First-principles data

Cu3MoS4 (P-43m); r²SCAN; elastic constant C11: 63.7 GPa; elastic constant C12: 31.6 GPa; elastic constant C44: 18.7 GPa
Sr2Rh3PdAs4 (P-4m2); r²SCAN; Rh–As nearest-neighbor distance: 2.47 Å; Pd–As nearest-neighbor distance: 2.56 Å; Sr–As nearest-neighbor distance: 3.26 Å
Fe3Te2Se (Cmm2); r²SCAN+rVV10; enthalpy of formation: -0.2 eV atom⁻¹
Hf2Zn3Al (Pmm2); r²SCAN; mean Hf Bader volume: 15.8 Å3; mean Zn Bader volume: 18.1 Å3; mean Al Bader volume: 14.2 Å3
V3S5 (P1); r²SCAN shifted to the HSE06 gap; computed onset–gap separation (E_onset − E_gap): 0.01 eV; direct optical absorption onset E_onset at 10 μm⁻¹: 0.79 eV; α at 589 nm (direct transitions only): 29 per μm; limiting efficiency of a 0.5-micrometre-thick solar cell based on the direct absorption spectrum: 24.4 %
Cs8Bi2S (Immm); r²SCAN+rVV10; magnitude of C_Q(S): 5.53 MHz; S NQR frequency ν_NQR (highest line): 2.79 MHz
SrMg2MnSe4 (Cmcm); r²SCAN; energy separation to the next valence band of the same spin: 0.15 eV
rubidium sulfide (Rb2S) (Pnma); r²SCAN+rVV10; mean Rb Bader volume: 29.4 Å3; mean S Bader volume: 43.3 Å3